AlN (aluminum nitride), complex of Hf incorporated on the Al sublattice and Si incorporated on the Al sublattice (Hf_{Al}–Si_{Al}), charge -1, spin 1/2, about Cs symmetry, nucleus: Hf with 5 N at 2.00 to 2.93 Å and 1 Si at 2.58 Å, part of the defect and with the most spin by HSE06 hybrid DFT (remark: hardly checked against measurements for such a metal; the orbital term is left out, and may be large; the isotropic part lacks core polarization) → smallest-magnitude principal value of the ¹⁷⁷Hf hyperfine tensor -3.84 MHz, hafnium-177 hyperfine interaction tensor eigenvalue with the middle absolute value -9.04 MHz, largest-magnitude principal value of the ¹⁷⁷Hf hyperfine tensor -32.5 MHz
isolated Zn adatom at a close-packed step edge of Ni(100) by RPBE → closest Ni contact distance at the base of the step 2.49 Å, AIM atomic charge at the step's foot 0.23 e, size of the Hirshfeld local spin moment at the step foot 0.06 μB
α-cristobalite SiO₂(101) surface with 4.9 single silanol groups per nm², band of the O-H stretch of weakly hydrogen-bonded OH bonded to Si (the lower in wavenumber of 2 such; 2 modes per cell) at the reacting site before the step O-H* + HfI4 → O-HfI3* + HI, 1.6 nm² cell by rev-vdW-DF2 (remark: such values missed their lab check in r2SCAN+rVV10) → intensity-weighted band centre (harmonic) 3539 cm⁻¹
monoclinic hafnium oxide, complex of Al incorporated on the Hf sublattice and the O vacancy (Al_{Hf}–V_{O}), on the O site with 4 Hf neighbours at a mean 2.20 Å, net spin 0 μB at charge -1 and 1 μB at charge -2 by HSE06 hybrid DFT (remark: the pair isn't bound at some charges; such energies were too low in their lab check) → vertical excitation energy from the defect level to the CBM, initial charge state -2 0.98 eV
amorphous In-Ga oxide (In:Ga = 1:1), In atom (bonded to 6 O; 3.60 Å from the defect) at an O vacancy (charge +2; the missing O was bonded to 2 In and 1 Ga; nearest metals In at 2.3 Å, In at 2.4 Å, Ga at 3.3 Å, In at 3.4 Å and In at 3.6 Å) by HSE06 on r²SCAN geometries (remark: such values missed their lab check, which had only other elements; a learned potential made the glass) → QCC C_Q for In-115 184 MHz
C (carbon) (space group Fd3̄m), complex of substitutional S and the H interstitial (S_{C}–Hᵢ), net spin 1 μB at charge 0 and 0 μB at charge -1 by r2SCAN meta-GGA (remark: one charge would lose its carrier to a band; this method missed its lab check) → (0/-) CTL above the VBM 4.55 eV, (0/-) CTL below the CBM -0.19 eV
alpha-alumina (space group R3̄c), complex of Si incorporated on the Al sublattice and a native O interstitial (Si_{Al}–Oᵢ), charge -1, C1 symmetry, local vibrational mode: the highest of 2 by r2SCAN meta-GGA → fraction of the mode's kinetic energy on one O atom 1.70 Å from the defect Si atom 0.46, KE(defect O)/KE(mode) 0.22, KE(defect Si)/KE(mode) 0.09, modal KE fraction (O neighbor, 2.16 Å from defect O) 0.09, fraction of the mode's kinetic energy on a nearby O atom 0.06, polar angle θ of the displacement relative to c (defect O) 36 deg
Si–N bond cleavage in SiF₃-NHSi(NH₂)₃ (silicon nitride cluster model) via acid hydrolysis with aqueous H₃O⁺, 3 further explicit waters, etchant at 1 mol/L, associative path by r²SCAN-D4/SMD//B3LYP-D4 (remark: this method missed its lab check; the change with temperature is unreliable; ωB97M-V's Si-N barriers are far below those from measured etch rates) → base-10 logarithm of the per-bond Eyring rate in s⁻¹ at 80 °C and an etchant concentration of 1 mol L⁻¹ 9.5, base-10 logarithm of the per-bond Eyring rate in s⁻¹ at 160 °C and an etchant concentration of 1 mol L⁻¹ 10.0
added Ni atom in a-HfSiO₄, mean over cells' lowest sites by DD-PBE0 on r²SCAN geometries (remark: not checked against measurements; a learned potential made the glass; this method may prefer other sites) → (+/-) CTL above the VBM 5.61 eV
A-lanthanum oxide, Co incorporated on the La sublattice (Co_{La}), charge +3, spin 5/2, about Cs symmetry, nucleus: La with 6 O at 2.33 to 2.63 Å, 3.56 Å from the atom with the most spin by r²SCAN on HSE06 geometries (remark: hardly checked against measurements for such a metal; a lower, rearranged state exists; the isotropic part lacks core polarization) → A_iso(¹³⁹La) 3.00 MHz, anisotropic HF constant b of ¹³⁹La (defined by A∥ = a + 2b) 1.67 MHz
chlorinated rutile TiO2(110), with 2.6 terminal Cl and 2.6 bridging Cl per nm², F atom (bonded to Ti of the surface) of reacted F2 (split into 2 × F (on Ti)), coverage 0.87 per nm² by PBEsol ΔSCF on r²SCAN+rVV10 geometries (remark: its lab check passed, but had no case like this; other products may be lower) → EB(F 1s) (adsorbate-free surface E_vac = 0, calibrated to one experimental line) 690.32 eV
reaction Mo(N(CH3)2)3* → Mo(N(CH3)2)2* + N(CH3)2* on Mo/Si-terminated tetragonal MoSi2(110) by rev-vdW-DF2 (remark: this method missed its lab check) → reaction barrier measured from the adsorbed reactant 0.87 eV
clean GaAs(111)B-2×2, reaction H2O(g) → OH* + H* (dissociative adsorption) at two atoms of one trimer (bare As and bare As), 1.66 nm² cell by r²SCAN+rVV10 (remark: not checked against measurements) → E_ads of the unreacted molecule (negative = bound) -0.26 eV
otherwise H-saturated Ge(110), reaction I* + H* → HI(g) (recombinative desorption) at two bonded surface atoms (Ge-I and Sn-H), 1.36 nm² cell by r²SCAN+rVV10 → E_ZPE(TS) − E_ZPE(initial state) -0.06 eV, ΔE_ZPE of the reaction, with the products at infinite separation -0.06 eV
bare (0001)-oriented ruthenium surface, F atom (bonded to C; F-C 1.34 Å; one of 3 alike) of intact adsorbed hexafluoroacetylacetone (enol), coverage 0.99 per nm² by RPBE ΔSCF on r²SCAN+rVV10 geometries (remark: not checked against measurements) → core-level F 1s binding-energy shift (relative to F bonded to C in gaseous Hhfac, a mean over 3 such atoms, after adding the adsorbate-free surface's work function) -1.95 eV
Dy2O3 (space group Ia-3), interstitial Ti, with the pure elements as reservoirs by HSE06 hybrid DFT (remark: a lower state may be missing; a hybrid suits this metal reservoir poorly; the guest's 4f shell is frozen; not checked against measurements) → E_form at the VBM (q = -2) 14.56 eV
β-gallium oxide (space group C2/m), complex of Ge incorporated on the Ga sublattice and Ti incorporated on the Ga sublattice (Ge_{Ga}–Ti_{Ga}), charge +1, spin 1/2, on the Ga site with 4 O at a mean 1.84 Å and the Ga site with 6 O at a mean 2.00 Å, about C1 symmetry, nucleus: Ga with 6 O at 1.93 to 2.04 Å, 3.11 Å from the atom with the most spin by HSE06 hybrid DFT (remark: rough, as it's sensitive to the k-mesh; the isotropic part lacks core polarization) → gallium-69 hyperfine parameter along the principal axis of weakest coupling 76.5 MHz, intermediate-magnitude principal value of the ⁶⁹Ga hyperfine tensor 77.1 MHz, ⁶⁹Ga A-tensor eigenvalue of largest magnitude 79.7 MHz
isolated Ru adatom on 2 ML of pseudomorphic Cu on Mo(110) by r²SCAN+rVV10 (remark: the adatom is metastable, as it's lower once it enters or rearranges the surface; the adatom is partly embedded, or the surface buckles under it; probably depends on the cell's size; functionals disagree on its spin; the added element's arrangement is assumed) → minimum adatom–Cu distance in the ground-state adsorption geometry 2.45 Å, Δz from the clean surface's topmost atom, at the most stable binding site 0.13 Å, Bader charge in the most favourable adsorption site -0.12 e, abs(μ_spin) on the adatom (Hirshfeld, lowest site) 1.62 μB
the aqueous cleavage of the B-O bond of BF2-OSi(OH)3 (a cluster model of borosilicate glass) by HF with HCl, 3 further explicit waters, etchant at 1 mol/L, its parts already together, associative path by B3LYP-D4/C-PCM (remark: this method missed its lab check; rough, as its top isn't a saddle) → Gibbs free energy at 25 °C of the upper point relative to the lower point (points taken from the ωB97M-V barrier) 77.8 kJ/mol
a parallel bilayer of CdI2-type PbBr2 in AbC BcA stacking, sites lettered from the bottom, anions in capitals by HSE06 on r²SCAN+rVV10 geometries (remark: not checked against measurements) → computed energy band gap 3.57 eV
ordered Mg₀.₅Zn₀.₅Se (space group P4̄m2), Sb incorporated on the Mg sublattice (Sb_{Mg}), an ordered alloy by DD-RSH-CAM → luminescence band width at 300 K for capture of a hole by the defect with charge 0 0.48 eV
amorphous In-Zn-O with In:Zn = 5:1, In atom (bonded to 5 O at 2.07 to 2.33 Å), defect-free, quenched sample 7 by LAK on r²SCAN geometries (remark: such values missed their lab check, which had only other elements; a learned potential made the glass) → QCC C_Q for In-115 161 MHz
amorphous In-Ga-O with In:Ga = 2:1, Ga atom (bonded to 6 O at 1.85 to 2.13 Å), defect-free, quenched sample 3 by r²SCAN with semicore states (remark: such values missed their lab check; a learned potential made the glass) → gallium-71 quadrupolar coupling C_Q -13.8 MHz
HF-mediated Si–Ge bond scission in the SiGe model cluster Si(GeH₃)(OH)F-GeH₃ in water, 3 further explicit waters, etchant at 1 mol/L, associative path by PBE0-D3(BJ)/SMD//B3LYP-D4 (remark: this method missed its lab check; the change with temperature is unreliable; ωB97M-V's barriers for Ge and SiGe are far above those from measured etch rates) → base-10 logarithm of the per-bond Eyring rate in s⁻¹ at 80 °C and an etchant concentration of 1 mol L⁻¹ 2.0